Within r2SCAN meta-GGA, HfRh2Ge in I4/mmm is found to have a density of 12.39 g/cm³, a cohesive energy of 6.12 eV/atom and a states at Fermi level of 0.209 per eV per atom.
Ca4IrAl3Si2 in Amm2 was studied in r2SCAN meta-GGA, where its density equals 3.48 g/cm³, its energy above competing phases equals 189 meV/atom, its cohesive energy equals 4.05 eV/atom and its states at Fermi level equals 0.35 per eV per atom.
Within r2SCAN+rVV10, SnCdPbF6 in Cmcm is found to have a density of 6.34 g/cm³, an energy above competing phases of 52 meV/atom and a cohesive energy of 3.94 eV/atom.
Within r2SCAN+rVV10, potassium trichloride in Pbca is found to have a density of 2.18 g/cm³, an energy above competing phases of 14 meV/atom and a cohesive energy of 2.48 eV/atom.
Within DFT (PBE), Pt7Ag in Fm-3m is found to have a density of 19.39 g/cm³, a cohesive energy of 5.16 eV/atom and a states at Fermi level of 1.36 per eV per atom.
Nb3Mg2Y2B12 in P-6m2 was studied in r2SCAN meta-GGA, where its density equals 5.18 g/cm³, its energy above competing phases equals 26 meV/atom, its cohesive energy equals 6.19 eV/atom and its states at Fermi level equals 0.18 per eV per atom.
Within r2SCAN meta-GGA, Cu8ScBa in R3m is found to have a density of 6.48 g/cm³, a cohesive energy of 3.74 eV/atom and a states at Fermi level of 0.544 per eV per atom.
Within r2SCAN meta-GGA, B2 MgY in Pm-3m is found to have a density of 3.39 g/cm³, an energy above competing phases of -25 meV/atom, a cohesive energy of 3.03 eV/atom and a states at Fermi level of 1.20 per eV per atom.
LaGeI in P-3m1 was studied in r2SCAN+rVV10, where its density equals 5.78 g/cm³, its energy above competing phases equals 9 meV/atom, its cohesive energy equals 4.54 eV/atom and its states at Fermi level equals 0.36 per eV per atom.
Within r2SCAN+rVV10, Nb4TaTe3S in Cm is found to have a density of 8.78 g/cm³, an energy above competing phases of 73 meV/atom, a cohesive energy of 5.65 eV/atom and a states at Fermi level of 0.51 per eV per atom.
Within r2SCAN meta-GGA, WSeBr in F-43m is found to have a density of 8.48 g/cm³, an energy above competing phases of 81 meV/atom and a cohesive energy of 4.46 eV/atom.
Within r2SCAN+rVV10, MoHf3 in Fm-3m is found to have a density of 13.30 g/cm³, an energy above competing phases of 205 meV/atom, a cohesive energy of 6.37 eV/atom and a states at Fermi level of 1.33 per eV per atom.
Co2ZrSi2 in I4/mmm was studied in r2SCAN meta-GGA, where its density equals 6.63 g/cm³, its energy above competing phases equals -57 meV/atom, its cohesive energy equals 5.64 eV/atom and its states at Fermi level equals 0.41 per eV per atom.
CoFe4Si5 in R-3m was studied in r2SCAN meta-GGA, where its density equals 6.86 g/cm³, its energy above competing phases equals 58 meV/atom, its cohesive energy equals 4.94 eV/atom and its states at Fermi level equals 0.34 per eV per atom.
Hf2SiO6 in I41/a was studied in r2SCAN meta-GGA, where its density equals 8.64 g/cm³ and its cohesive energy equals 7.30 eV/atom.
Within r2SCAN+rVV10, antiperovskite CdNi3N is found to have a density of 9.13 g/cm³, an energy above competing phases of -116 meV/atom, a cohesive energy of 4.30 eV/atom and a states at Fermi level of 0.49 per eV per atom.
Within r2SCAN+rVV10, Sc2KF7 in C2/m is found to have a density of 3.22 g/cm³, an energy above competing phases of -12 meV/atom and a cohesive energy of 5.66 eV/atom.
In the lab, YSb (Fm-3m) shows a density of 5.97 g/cm³ (298 K) and a cohesive energy of 911 kJ/mol (heats of formation). rock-salt yttrium monoantimonide was studied in r2SCAN meta-GGA, where its density equals 5.85 g/cm³, its energy above competing phases equals -307 meV/atom, its cohesive energy equals 4.73 eV/atom and its states at Fermi level equals 0.11 per eV per atom.
Within r2SCAN meta-GGA, Cd2Ni9B9 in Cmcm is found to have a density of 7.72 g/cm³, an energy above competing phases of 26 meV/atom, a cohesive energy of 5.18 eV/atom and a states at Fermi level of 0.30 per eV per atom.
GaIr3B2 in I-4m2 was studied in r2SCAN meta-GGA, where its density equals 15.58 g/cm³, its energy above competing phases equals 87 meV/atom, its cohesive energy equals 6.31 eV/atom and its states at Fermi level equals 0.26 per eV per atom.
CoPrAs2 in P2_1/m was studied in r2SCAN meta-GGA, where its density equals 7.38 g/cm³ and its states at Fermi level equals 0.477 per eV per atom.
CaNaAs in P4/nmm was studied in r2SCAN meta-GGA, where its density equals 3.11 g/cm³, its energy above competing phases equals 28 meV/atom and its cohesive energy equals 3.03 eV/atom.
In experiments on Li2S (Fm-3m), the density is 1.66 g/cm³ and the cohesive energy is 3.59 eV per atom (heats of formation). antifluorite dilithium sulfide in Fm-3m was studied in r2SCAN meta-GGA, where its density equals 1.66 g/cm³, its energy above competing phases equals -789 meV/atom and its cohesive energy equals 3.55 eV/atom.
Experiment gives BaO (Fm-3m) a density of 6.09 g/cm³ (halite, calculated from molar volume) and a cohesive energy of 984 kJ/mol (heats of formation). Within r2SCAN+rVV10, B1 baria is found to have a density of 6.06 g/cm³ and a cohesive energy of 5.37 eV/atom.